Computed values

bare buckled-dimer Si(100), p(2×2) cell, following nitrogen adsorption to 1.7 × 10¹⁴ cm⁻², 1.18 nm^2 surface supercell by r²SCAN+rVV10 (remark: a rebuilt layer, which a real surface needn't reach) → average Bader charge of added N bonded to 3 Si, at least one of which lies more than 0.6 Å above it -2.31 e, mean length of the bonds from added N to its Si neighbours (3 bonded, one or more over 0.6 Å higher than the N) 1.772 Å
α-cristobalite SiO₂(101) slab bearing 4.9 single silanols (≡Si-OH) per square nanometer of surface, band of the Si-O stretch of OH bonded to Si (mixed with the motion of the slab's own bonds; 3 modes per cell) at the reacting site before the step Hf-O-H* + ZnEt2 → Hf-O-ZnEt* + C2H6 (earlier: HfCl4 binds at O-H and loses Cl as HCl, then H2O replaces the grafted group's Cl with OH, releasing HCl (three times)), supercell cross-section 1.6 nm² by rev-vdW-DF2 (remark: such values missed their lab check in r2SCAN+rVV10) → harmonic band position averaged over modes with intensities as weights 926 cm^-1
Sb2Te3, recoiling Te atom, tetradymite structure, bonded to 6 Sb, 140-atom cell at 0 K, at r2SCAN+rVV10's lattice, kicked about 3° off [0001], 48° from pointing at a bonded neighbour, on a line that passes 2.4 Å from the Sb atom 2.1 Å ahead, one trajectory after a recoil of 10.9 eV by r²SCAN molecular dynamics → potential energy relative to the perfect crystal at 7.97 fs 0.22 eV, potential energy relative to the perfect crystal at 10.77 fs 0.41 eV, potential energy relative to the perfect crystal at 16.46 fs 0.96 eV, potential energy relative to the perfect crystal at 25.35 fs 2.24 eV, potential energy relative to the perfect crystal at 35.04 fs 3.80 eV, potential energy relative to the perfect crystal at 54.29 fs 5.41 eV
Si-C bond rupture in the Si(OH)₃-CF₃ model cluster by F⁻(aq), representing a pristine or plasma-processed low-k film, with 3 extra explicit water molecules and 1 M etchant, via an associative route by PBE0-D3(BJ)/SMD//B3LYP-D4 (remark: this method missed its lab check) → Gibbs energy change ΔG for forming the prereaction complex from the separated reactants at 25 °C -1.5 kJ/mol, first transition-state free energy referenced to the reactants at infinite separation (silicon–fluorine bond formation, 25 °C) 19.8 kJ/mol, G_rel of the intermediate (adduct, 25 °C, separated reactants as reference) -13.8 kJ/mol, free energy of the second transition state (Si–C bond breaking and hydrogen transfer) relative to the isolated reactants at 25 °C 56.3 kJ/mol, relative Gibbs energy of the post-reaction complex (25 °C, separated reactants as zero) -86.2 kJ/mol